VO₅As (P4/n) was studied in r2SCAN+rVV10, where its theoretical Eg equals 2.31 eV. Fe₃Mg₈Cu₉Sb₄O₂₇ (P321) was studied in r2SCAN+U, where its theoretical Eg equals 0.75 eV. MoZn₂O₅ (C2) was studied in r2SCAN meta-GGA, where its theoretical Eg equals 2.00 eV. Within r2SCAN meta-GGA, YF3 (Pm-3m) is found to have a theoretical Eg of 7.99 eV.